With RPA@r2SCAN, we obtain for Pd₂SiGeS₈ (P1̄, No. 2) a mixing enthalpy with respect to C2/m PdSiS₄ and C2/m PdGeS₄ of -2.973 meV atom⁻¹.